Relaxed structures from a DFT study of a Ga vacancy near the interface of HfO2 on GaN(0001)

They can include metastable forms and reference structures, such as a clean host or a free molecule. Learned potentials proposed many of the starting structures, and made any amorphous part.

A periodic cell (Ga149H8Hf72N150O146, net moment 1 μB), relaxed in HSE06:
525
Lattice="11.037 11.47 0 -11.92 11.47 0 0.3635 -0.1144 23.3649" pbc="T T T"
N 0.684 1.725 0.132
O 2.862 3.773 0.104
N -1.213 7.924 0.08
N -10.486 10.308 0.086
N 0.981 10.357 0.082
N -5.172 11.919 0.096
N 6.291 11.941 0.053
N -2.956 14.137 0.109
N -6.099 14.924 0.114
N 5.324 14.941 0.11
N 2.131 15.515 0.145
N -0.952 16.255 0.146
N -1.667 19.392 0.098
N -2.495 2.683 0.158
N 4.852 6.448 0.23
N -6.606 6.453 0.226
N -4.477 8.671 0.226
N 7.005 8.671 0.196
N -7.318 9.374 0.23
N 4.191 9.423 0.193
N 0.17 13.284 0.229
N 1.393 18.526 0.187
N -3.438 5.678 0.294
N 1.919 7.394 0.329
N -2.118 11.005 0.278
N 9.353 11.007 0.298
N -8.21 12.46 0.321
N -3.914 17.161 0.297
N 3.233 12.523 0.374
Ga -2.647 9.138 0.677
Ga -8.673 10.627 0.747
Ga 0.113 19.943 0.702
Ga -3.1 20.604 0.708
Ga -0.678 2.984 0.801
Ga -3.94 3.849 0.817
Ga 4.434 4.631 0.814
Ga -1.597 6.185 0.822
Ga 0.529 8.54 0.777
Ga 5.868 10.118 0.819
Ga 2.804 10.659 0.755
Ga -3.411 12.374 0.803
Ga 8.051 12.387 0.778
Ga 4.966 13.17 0.849
Ga -4.339 15.316 0.823
Ga 3.931 16.113 0.761
Ga 0.807 16.773 0.843
Ga -2.092 17.632 0.83
Ga -7.94 7.657 0.945
Ga -5.637 10.104 0.854
Ga -11.783 11.483 0.936
Ga -0.307 11.556 0.902
Ga -6.496 13.15 0.855
Ga -1.197 14.487 0.879
Ga -4.828 6.896 0.976
Ga 6.643 6.926 0.967
Ga 3.584 7.736 1.042
Ga -9.58 13.666 0.977
Ga 1.843 13.755 0.979
N -2.587 9.194 2.699
N 8.892 9.196 2.712
N -8.74 10.721 2.746
N 8.041 12.29 2.738
N 0.075 19.919 2.706
N -0.769 3.077 2.754
N -3.898 3.866 2.774
N 4.472 4.62 2.769
N -1.677 6.143 2.76
N 0.496 8.482 2.759
N -5.649 10.021 2.805
N 5.839 10.034 2.787
N 2.738 10.722 2.752
N -11.835 11.492 2.837
N -0.362 11.499 2.827
N -3.438 12.285 2.759
N -6.524 13.056 2.792
N 4.954 13.062 2.79
N -1.246 14.542 2.835
N -4.331 15.333 2.786
N 4.005 16.096 2.758
N 0.912 16.835 2.798
N -2.137 17.624 2.788
N 1.404 5.381 2.922
N -4.796 6.902 2.874
N 6.682 6.909 2.873
N -7.903 7.673 2.862
N 3.62 7.703 2.931
N -9.612 13.774 2.866
N 1.849 13.786 2.892
Ga -2.546 2.596 3.387
Ga 2.69 4.148 3.424
Ga -0.313 4.88 3.394
Ga -3.429 5.636 3.431
Ga -6.577 6.385 3.443
Ga 1.795 7.14 3.383
Ga -1.251 7.946 3.383
Ga -4.329 8.717 3.405
Ga 7.139 8.724 3.411
Ga -7.418 9.47 3.411
Ga 4.076 9.498 3.444
Ga -10.492 10.201 3.404
Ga 0.979 10.217 3.425
Ga -2.14 10.962 3.389
Ga 9.327 10.972 3.384
Ga -5.195 11.786 3.428
Ga 6.287 11.796 3.418
Ga -8.282 12.488 3.428
Ga 3.191 12.494 3.416
Ga -3.013 14.052 3.44
Ga -6.11 14.844 3.419
Ga 5.362 14.851 3.405
Ga 2.263 15.59 3.441
Ga -0.839 16.332 3.447
Ga -3.891 17.111 3.449
Ga 1.351 18.628 3.415
Ga -1.694 19.42 3.377
Ga 0.524 1.818 3.457
Ga 4.908 6.387 3.472
Ga 0.066 13.275 3.471
N 9.338 10.966 5.344
N 0.509 1.8 5.395
N -2.565 2.564 5.354
N 2.738 4.087 5.407
N -0.397 4.852 5.392
N -3.457 5.631 5.38
N -6.559 6.391 5.388
N 4.927 6.39 5.413
N 1.825 7.181 5.396
N -1.264 7.923 5.355
N -4.338 8.689 5.366
N 7.139 8.692 5.373
N -7.425 9.443 5.366
N 4.063 9.466 5.393
N -10.519 10.198 5.362
N 0.958 10.219 5.383
N -2.142 10.966 5.355
N -5.208 11.747 5.374
N 6.274 11.751 5.365
N -8.298 12.489 5.373
N 3.175 12.498 5.367
N 0.058 13.273 5.412
N -3.017 14.034 5.399
N -6.099 14.811 5.37
N 5.373 14.815 5.358
N 2.268 15.577 5.392
N -0.829 16.329 5.403
N -3.9 17.1 5.4
N 1.371 18.619 5.375
N -1.702 19.394 5.351
Ga 0.065 0.004 5.978
Ga 2.291 2.306 5.982
Ga -0.813 3.085 6.021
Ga -3.888 3.841 5.984
Ga 4.49 4.604 6.011
Ga 1.386 5.377 5.959
Ga -1.69 6.141 6.01
Ga -4.787 6.907 6.002
Ga 6.691 6.913 6.021
Ga -7.892 7.664 5.992
Ga 3.586 7.675 5.999
Ga 0.498 8.427 6.007
Ga -2.578 9.188 6.015
Ga 8.899 9.193 6.012
Ga -5.662 9.955 5.995
Ga 5.823 9.967 6.011
Ga -8.751 10.706 5.991
Ga 2.726 10.716 6.008
Ga -0.381 11.478 6.002
Ga -3.447 12.239 6.016
Ga 8.035 12.249 5.994
Ga -6.532 13.018 5.986
Ga 4.943 13.017 5.971
Ga 1.84 13.772 5.98
Ga -1.258 14.549 6.047
Ga -4.339 15.312 6.017
Ga 4.045 16.078 5.995
Ga 0.936 16.84 6.021
Ga -2.138 17.618 6.023
Ga 0.053 19.891 6.007
N 2.282 2.287 7.931
N -3.885 3.824 7.94
N -5.674 9.935 7.946
N -8.758 10.694 7.938
N 11.096 11.466 7.932
N -6.529 12.997 7.93
N 4.945 12.99 7.912
N 1.834 13.757 7.925
N 4.049 16.061 7.935
N -0.813 3.06 7.997
N 4.501 4.598 7.956
N 1.378 5.356 7.962
N -1.708 6.133 7.976
N -4.8 6.896 7.967
N 6.687 6.904 7.984
N 3.587 7.658 7.968
N 0.478 8.413 7.974
N -2.587 9.182 7.977
N 8.896 9.181 7.974
N 5.81 9.941 7.963
N 2.718 10.699 7.955
N -0.385 11.479 7.957
N -3.453 12.22 7.974
N 8.029 12.219 7.951
N -1.256 14.54 8.023
N -4.338 15.297 7.973
N 0.934 16.822 7.985
N -2.146 17.598 7.984
N 3.137 19.118 7.952
N 0.043 19.871 7.965
Ga 2.728 4.08 8.52
Ga -8.299 12.487 8.523
Ga 3.177 12.493 8.53
Ga 5.376 14.771 8.524
Ga 2.286 15.533 8.53
Ga 0.502 21.666 8.542
Ga 0.527 1.763 8.56
Ga -0.39 4.866 8.602
Ga -3.473 5.617 8.583
Ga 4.909 6.387 8.588
Ga 1.817 7.145 8.575
Ga -1.284 7.907 8.642
Ga -4.351 8.682 8.624
Ga 7.133 8.69 8.635
Ga -7.431 9.424 8.583
Ga 4.048 9.431 8.599
Ga 0.939 10.201 8.56
Ga -2.126 10.949 8.633
Ga 9.351 10.953 8.621
Ga -5.228 11.705 8.583
Ga 6.257 11.717 8.577
Ga 0.089 13.242 8.595
Ga -3.037 14 8.598
Ga 8.448 13.994 8.576
Ga -6.113 14.777 8.566
Ga -0.833 16.339 8.642
Ga -3.915 17.091 8.601
Ga 4.464 17.847 8.578
Ga 1.38 18.611 8.592
Ga -1.724 19.376 8.64
N 5.385 14.745 10.449
N 0.554 1.749 10.532
N 2.762 4.055 10.471
N -3.502 5.597 10.54
N -7.448 9.415 10.54
N 0.935 10.197 10.497
N -5.23 11.68 10.53
N 6.261 11.699 10.525
N -8.285 12.482 10.45
N 3.193 12.487 10.452
N -6.119 14.757 10.51
N 2.312 15.503 10.464
N 4.426 17.83 10.539
N 0.501 21.654 10.475
N -0.405 4.85 10.61
N 4.88 6.379 10.552
N 1.792 7.123 10.561
N -1.296 7.892 10.608
N -4.368 8.682 10.578
N 7.118 8.695 10.593
N 4.034 9.423 10.567
N -2.108 10.944 10.597
N 9.371 10.944 10.588
N 0.112 13.241 10.572
N -3.052 13.974 10.577
N 8.439 13.955 10.555
N -3.94 17.075 10.555
N 1.358 18.585 10.569
N -1.733 19.357 10.6
N -0.832 16.333 10.654
Ga 2.342 2.274 11.045
Ga -0.807 3.02 11.034
Ga 4.513 4.576 11.124
Ga 1.422 5.289 11.062
Ga -4.827 6.896 11.123
Ga 6.664 6.907 11.137
Ga 0.471 8.445 11.115
Ga -8.772 10.715 11.055
Ga 2.703 10.727 11.07
Ga -6.536 12.97 11.145
Ga 4.945 12.987 11.135
Ga 1.919 13.74 11.119
Ga -1.259 14.504 11.073
Ga -4.381 15.285 11.104
Ga 7.112 15.265 11.065
Ga 4.072 16.003 11.085
Ga 1.015 16.749 11.095
Ga 0.032 19.908 11.104
Ga 3.548 7.653 11.186
Ga 5.781 9.974 11.243
Ga -0.344 11.445 11.234
Ga 11.14 11.426 11.205
Ga -3.485 12.147 11.158
Ga 7.999 12.141 11.181
Ga 3.119 19.124 11.18
Ga -1.778 6.127 11.294
Ga -2.609 9.168 11.332
Ga 8.886 9.17 11.335
Ga -5.71 9.938 11.255
Ga -2.219 17.608 11.318
O -8.942 10.976 12.848
O -0.868 2.673 12.866
O 1.852 5.19 12.895
H -2.672 9.27 12.891
H 8.888 9.252 12.887
O 2.521 10.984 12.865
O -6.578 12.793 12.948
O 4.874 12.797 12.927
O -1.359 14.23 12.921
O 4.302 15.634 12.899
O 1.575 16.688 12.908
O 2.411 2.402 12.952
O -5.124 6.856 12.951
O 6.377 6.877 12.975
O 0.665 8.563 12.994
O 2.043 13.815 13.02
O 7.114 15.15 12.954
O -4.431 15.209 12.989
O -7.229 15.913 13.032
O 0.204 20.025 12.975
O -2.128 6.205 13.091
O 3.401 7.741 13.086
O -5.829 9.911 13.121
O 5.686 10 13.12
O -11.559 11.407 13.079
O -0.092 11.499 13.098
O 7.877 12.034 13.127
O -3.618 12.071 13.075
O -2.633 17.71 13.109
O 2.943 19.29 13.069
Hf 1.493 6.967 13.911
Hf -3.132 13.932 13.89
Hf 8.405 13.902 13.879
Hf 1.091 18.441 13.889
Hf 0.604 1.741 13.971
Hf 0.205 13.33 13.976
Hf 3.052 3.996 14.112
Hf 5.211 8.194 14.067
Hf 3.471 12.297 14.134
Hf 5.9 16.516 14.066
Hf -6.351 7.958 14.187
Hf -7.903 12.115 14.179
Hf -5.559 16.618 14.188
Hf -10.206 10.088 14.315
Hf 1.261 10.147 14.335
Hf 2.824 15.721 14.276
Hf -4.559 10.978 14.57
O 4.194 17.418 14.597
Hf 6.995 11.025 14.727
O -0.457 17.367 14.703
O -0.03 5.953 14.877
O 6.982 8.931 14.89
Hf -2.107 6.062 15.025
O 4.949 6.348 14.981
O -4.709 8.95 15.003
Hf -2.433 17.557 15.032
O -2.141 3.95 15.061
O -8.319 10.266 15.111
O -9.924 12.191 15.096
O 1.027 14.829 15.143
O -2.823 15.483 15.102
O 1.36 3.253 15.17
O 3.082 10.494 15.191
O 1.361 12.231 15.181
O -0.974 1.567 15.264
O 2.515 5.69 15.322
O -1.476 13.183 15.341
O -4.131 6.224 15.406
O -7.909 13.902 15.358
O 1.96 17.283 15.405
O 1.546 8.186 15.484
O -6.291 11.712 15.549
O 5.179 11.872 15.477
O -4.158 13.096 15.508
O 3.486 13.958 15.476
O 0.984 19.68 15.452
O 7.419 13.158 15.576
O -0.203 10.018 15.686
O -4.377 17.671 15.707
O -5.775 15.418 15.768
O 5.694 15.44 15.757
O -0.472 21.623 15.838
O -2.974 10.648 15.872
O 8.628 10.602 15.929
O 4.43 8.549 15.985
O -7.166 8.206 16.135
O -1.893 7.81 16.152
Hf 0.276 16.318 16.348
O -2.171 19.309 16.284
Hf 0.791 4.842 16.412
Hf 3.674 6.823 16.576
Hf 7.816 8.634 16.666
Hf -3.632 8.784 16.674
Hf -1.165 11.506 16.658
Hf 10.271 11.558 16.69
Hf -5.758 13.556 16.657
Hf 5.425 13.642 16.702
Hf -2.361 2.958 16.919
Hf -7.298 10.174 16.875
Hf 4.24 10.473 16.853
Hf -9.317 13.484 16.887
Hf -2.431 14.49 16.923
O -1.821 16.589 16.946
O 6.327 10.107 17.024
Hf 2.607 18.381 17.029
O -2.498 5.136 17.081
Hf 0.002 8.431 17.075
Hf 1.947 13.601 17.068
O -5.3 10.006 17.227
Hf -0.366 19.985 17.176
O 2.415 4.076 17.3
O 4.762 5.361 17.302
O 4.244 17.195 17.349
O -0.37 14.732 17.427
O 1.989 15.777 17.382
O -0.44 3.725 17.519
Hf -4.658 5.316 17.495
Hf -5.165 16.725 17.524
O 0.34 17.986 17.502
O 0.886 1.338 17.613
O 0.169 6.358 17.576
O -8.362 11.804 17.628
O 0.403 12.398 17.647
O -4.303 14.795 17.638
O 2.98 11.898 17.721
O 6.896 14.617 17.755
O 1.753 20.255 17.834
O -4.446 7.342 17.882
O 6.766 7.369 17.94
O 1.633 8.88 18.046
O -2.113 12.783 18.028
O 9.358 12.815 18.016
O -0.975 10.006 18.076
O 3.904 14.162 18.109
O 5.443 12.088 18.221
O -1.262 21.607 18.184
O -5.776 12.365 18.363
O -7.817 14.073 18.363
O 3.096 6.637 18.561
O 8.165 9.395 18.655
O -3.324 9.482 18.701
O 4.391 9.502 18.661
Hf -1.417 5.466 18.787
Hf 3.626 4.588 18.921
O -7.101 9.908 18.948
Hf 3.377 16.071 18.854
Hf -1.513 17.16 18.886
O -3.488 17.276 18.851
Hf 6.309 10.371 19.098
O 2.635 18.064 19.127
O -1.248 19.14 19.124
Hf -0.016 2.34 19.206
O -1.473 7.483 19.216
Hf -5.073 10.484 19.203
Hf -0.417 13.575 19.203
O 5.368 16.148 19.244
O -3.369 5.581 19.268
O 1.606 14.118 19.357
O -6.18 16.17 19.371
O -1.743 15.199 19.522
O -1.61 3.55 19.603
O 1.698 3.554 19.638
Hf 2.807 8.532 19.552
Hf -7.566 12.365 19.586
Hf 3.787 12.463 19.622
Hf -8.605 8.766 19.744
Hf -3.606 7.52 19.781
Hf -4.171 18.974 19.812
Hf -1.797 10.291 19.913
Hf 9.62 10.398 19.887
O -0.102 0.551 20.237
O 2.537 10.423 20.342
O 7.849 11.49 20.321
O -0.513 11.866 20.336
O -5.088 8.834 20.442
O -9.14 10.576 20.377
O -3.517 11.538 20.421
O 6.313 8.812 20.457
O 5.218 11.355 20.641
O 1.288 7.391 20.731
O 5.015 13.811 20.712
O -6.143 11.421 20.792
O -6.391 13.845 20.825
O -0.127 9.567 20.943
O 0.937 16.443 20.912
O 0.949 19.261 20.91
O -2.893 20.106 20.93
O -9.129 12.939 21.031
O 3.502 16.072 21.005
O -1.831 17.353 21.043
O 3.506 4.715 21.056
O -1.372 5.697 21.054
O 3.889 7.617 21.143
O -2.457 8.714 21.123
Hf 5.68 15.773 21.14
O -7.479 7.82 21.17
O -3.944 14.821 21.226
Hf -5.727 15.715 21.238
O -0.796 21.308 21.205
O 0.021 2.801 21.327
O -4.695 6.382 21.316
Hf -0.688 7.633 21.276
O 2.414 12.773 21.284
O -0.371 14.189 21.282
O 7.393 14.629 21.274
O -5.106 17.836 21.261
Hf -1.052 19.276 21.3
Hf 1.113 11.093 21.447
Hf 6.578 12.637 21.403
Hf -10.499 11.355 21.519
Hf -4.773 12.694 21.487
Hf 2.236 17.771 21.528
Hf 2.021 3.262 21.633
Hf -1.672 3.777 21.638
Hf 1.565 14.634 21.581
Hf -1.912 15.375 21.639
Hf 2.438 6.363 21.982
Hf -5.715 7.993 22.124
Hf 5.594 7.964 22.111
N 0.88 5.028 22.558
H -1.728 10.962 22.63
H -3.221 5.788 22.672
H 9.792 10.889 22.651
H -7.89 12.472 22.676
H 3.496 12.502 22.726
H -3.675 17.26 22.67
N -0.145 4.666 23.332
